Calculated properties

When NV⁻ in 3C-SiC with back Ge at (+0.5, +0.5, 0)% strain is calculated with VASP (PBE), the zero-field splitting D is 1600 MHz, the rhombic splitting E is 78.9 MHz and the contact coupling a of ¹³C at C1 is 49.3 MHz.
When 3C-SiC:NV⁻ (side C, strain ε = (+1%, +2%, −1%)) is calculated with PBE spin-spin tensor, the zero-field splitting D is 1375 MHz and the rhombic splitting E is 600 MHz.
We ran VASP (PBE) on the negatively charged NV center in diamond at a strain of (+0.2%, +2%, 0%) and found that its zero-field splitting D is 2791 MHz and its dipolar coupling b of ¹³C at C1 is 26.3 MHz.